Computed values

In-Zn-O in the amorphous phase (In:Zn at. ratio 1:3), In atom (bonded to 6 O at 2.10 to 2.31 Å), defect-free, quenched sample 2 / r2SCAN with semicore states (remark: such values missed their lab check, which had only other elements; a learned potential made the glass) / ¹¹⁵In NMR quadrupolar coupling parameter C_Q: 181 MHz
α-Al2O3 (R-3c), interstitial Mo / DD-RSH-CAM (remark: a lower state may be missing; the guest may have taken a host atom's site; this method missed its lab check on levels) / E_ZPL (hole capture, initial charge +2): 6.05 eV / structural relaxation energy after a defect of charge +2 captures a hole: 3.28 eV / vertical emission energy for radiative hole capture by the +2 state: 2.77 eV / PL band width W(300 K) for hole capture by the +2 state: 1.12 eV
Si–Si bond rupture on H₂O attack in aqueous medium (silicon represented by the cluster SiH(SiH3)F–SiH3), 3 further explicit waters, in pure water, associative path / LC-ωPBE-D3(BJ)/SMD//B3LYP-D4 (remark: this method missed its lab check; the change with temperature is unreliable) / decadic logarithm of the Eyring–Polanyi rate per bond in s⁻¹ at 80 °C in neat water: -3.3 / decadic logarithm of the Eyring–Polanyi rate per bond in s⁻¹ at 160 °C in neat water: -1.7
reaction IrF6(g) + B2H6(g) → Ir(s) + 2 BF3(g) + 3 H2(g) / RPBE//rev-vdW-DF2 (remark: this method missed its lab check, putting depositions too far uphill) / ΔE_rxn (electronic): -11.62 eV / reaction free energy at 200 °C with each gas at 1 bar: -13.69 eV / reaction free energy at 300 °C with each gas at 1 bar: -14.06 eV / reaction free energy at 400 °C with each gas at 1 bar: -14.43 eV